1. monoclinic GeWO₄ (C2/c): r²SCAN+U mean Bader basin volume (Ge) 14.3 Å³, mean Bader basin volume (W) 9.1 Å³, mean Bader basin volume (O) 13.3 Å³
2. rhombohedral Ca₃Ta₃NbN₈ (R3̄m): r2SCAN interband ε2 (0.5 eV) 19, interband ε2 (0.75 eV) 7.1, interband ε2 (1 eV) 1.3, interband ε2 (1.25 eV) 0.46, interband ε2 (1.5 eV) 0.31, interband ε2 (2 eV) 0.73